Calculated properties

| Formula | System | Method | Density of states within about 0.4 eV of the Fermi energy [states/eV per atom] |
|---|---|---|---|
| orthorhombic palladium monogermanide | neutral interstitial B atom (B_i), 32-atom cell | r2SCAN | 0.309 |